trigonal ordered Al0.25Ga0.75N (#156), substitutional sulfur impurity at the nitrogen site (site 4 of 4), 1 out of 16
functional: r2SCAN+D3(BJ)
substitution energy: 2.90 eV

tetragonal SiZrO4 (#119), substitutional tantalum impurity at the zirconium site, -3.6% biaxial strain in the (001) plane (indexed on the ordered cell), 1 in 5
functional: WC
remark: doubtful: it includes the strain energy of another functional's geometry
substitution energy: 3.22 eV

Al3InN4 (P-43m), Ga substituting for In, 1 in 4
functional: SevenNet-l3i5 (machine-learned potential)
substitution energy: -1.57 eV

trigonal AlIn2N3 (#156), substitutional silicon impurity at the aluminum site, 1 out of 4
functional: SevenNet-l3i5+D3(BJ) (machine-learned potential)
substitution energy: 0.75 eV

InGa2AsSb2 (P3m1), Se substituting for Sb (next to 1 Ga and 3 In), 1 in 8
functional: PET-OMat-S (machine-learned potential)
substitution energy: -0.91 eV

SnSi2Ge3 (I-4m2), Bi substituting for Sn, 1 in 5
functional: LDA
substitution energy: 1.06 eV

hexagonal ordered W0.5Mo0.5Se2 (#187), substitutional tantalum impurity at the tungsten site, 1 out of 4
functional: PBE
remark: doubtful: it includes the strain energy of another functional's geometry
substitution energy: -0.74 eV

rhombohedral ordered Cd0.5Hg0.5Se0.5Te0.5 (#160), substitutional chlorine impurity at the selenium site, 1 out of 7
functional: r²SCAN
substitution energy: 0.25 eV

trigonal Al2ScN3 (#164), substitutional sulfur impurity at the nitrogen site (next to 1 Al and 4 Sc), 1 out of 18
functional: SCAN
remark: doubtful: it includes the strain energy of another functional's geometry
substitution energy: 3.83 eV

trigonal Al3CuPt (#164), substitutional zinc impurity at the aluminum site (next to 6 Al, 1 Cu and 4 Pt), 1 out of 18
functional: optB86b-vdW
remark: doubtful: it includes the strain energy of another functional's geometry
substitution energy: 0.42 eV

orthorhombic HfNb3O8 (#71), substitutional nitrogen impurity at the oxygen site (site 3 of 5), 1 out of 16
functional: optB88-vdW
remark: doubtful: it includes the strain energy of another functional's geometry
substitution energy: 2.71 eV

orthorhombic ordered Cd0.5Zn0.5As2 (#22), substitutional tellurium impurity at the arsenic site, 1 out of 16
functional: r²SCAN
remark: doubtful
substitution energy: 0.73 eV

In2Ga3Al3N8 (Pm), Ge substituting for Al (site 2 of 3), 1 in 6
functional: LDA
remark: doubtful: it includes the strain energy of another functional's geometry
substitution energy: 3.69 eV

PtS (P42/mmc), As substituting for S, under -1% of biaxial strain in the (001) plane, 1 in 16
functional: PBE
remark: doubtful: it includes the strain energy of another functional's geometry
substitution energy: 1.16 eV

orthorhombic ordered Ge0.75Si0.25 (#31), substitutional indium impurity at the silicon site, 1 out of 8
functional: PBEsol
substitution energy: 0.70 eV

monoclinic ordered Hf0.8Zr0.2N (#12), substitutional hydrogen impurity at the nitrogen site (site 3 of 3), 1 out of 15
functional: MACE-MPA-0 (machine-learned potential)
substitution energy: 3.08 eV